First-principles data

Formula & Space group & Case & Functional & Remark & E_f − E_f,min for In sites, Mo-rich limit bounded by zero native defect formation energy [eV] & E_f − E_f,min for In sites, Si-rich limit bounded by zero native defect formation energy [eV] & Formation energy relative to the most stable In site, at the midpoint of the chemical potential range [eV] \\
\hline
MoSi₂ & I4/mmm, No. 139 & indium substitutional on molybdenum & r²SCAN & not checked against measurements; may not be converged with the cell's size & 6.98 & 0.00 & 2.56 \\